Computed values

4H-SiC [#186], antisite Si on the C sublattice neighboring Ti substituting for Si, 4H polytype, charge +3, spin 1/2, on the quasi-cubic site of C and the quasi-cubic site of Si, about Cs symmetry, nucleus: C with 4 Si at 1.88 to 1.91 Å, 3.21 Å from the atom with the most spin, mean of 2 alike / r2SCAN on HSE06 geometries (remark: the ground state is unsure; in a test radical the isotropic part was over 25% off the all-electron value) / ¹³C Fermi contact term a: 39.3 MHz / ¹³C anisotropic hyperfine parameter b (A∥ = a + 2b): 5.79 MHz